First-principles data

With r2SCAN, we obtain for Sr<sub>2</sub>InTaO<sub>6</sub> [I4/m, tetragonal] a conduction-band effective mass of 0.70 m₀. With r2SCAN, we obtain for CsTlGeF<sub>6</sub> [P312, trigonal] a conduction-band effective mass of 1.10 m₀.